Simulation summary

CrVO4-type InPO4, Pb_In defect, substitution level 1/8 by HSE -> calculated largest energy gap near the Fermi level 2.127 eV, calculated energy gap between occupied and unoccupied states 0.990 eV, total magnetization of the cell 1 μ_B, max. atomic spin moment ms 0.236 μ_B; vs measured: undoped InPO4 (orthorhombic, Cmcm): band gap = 4.5 eV